Simulation summary

Task: estimate the r2SCAN with HSE06 band edges result for a Cl-for-O substitution in Pb6B10O21 (#2) (2i site at (0.45, 0.78, 0.47), under the growth conditions most favorable for the defect) (remark: further charges may be stable).
Answer: defect formation energy with E_F halfway between the VBM and CBM 1.80 eV

Q: What does r2SCAN with HSE06 band edges give for a F-for-O substitution in La2(SeO3)3 (lanthanum selenite) (#62) (direct coordinates 0.16 0.25 0.07, Wyckoff symbol 4c)?
A: The free-to-bound emission linewidth at 300 K (electron capture in charge state 0) is 0.65 eV.

Task: estimate the r2SCAN+rVV10 with HSE06 band edges result for a Sb antisite on the As site in Ba2Li2SbAs (#187) (Δμ at the growth limit of lowest defect ΔH_f).
Answer: formation energy (charge 0, Fermi level at VBM) 0.22 eV, formation energy (charge -1, Fermi level at VBM) 1.85 eV and formation energy (charge -2, Fermi level at VBM) 3.62 eV

Task: estimate the r2SCAN+U result for a (001)-oriented Rb2Ni(H2P2O7)2·2H2O surface (#2) (O-terminated, with HO beneath).
Answer: directionally averaged tensile surface stress 0.4 N/m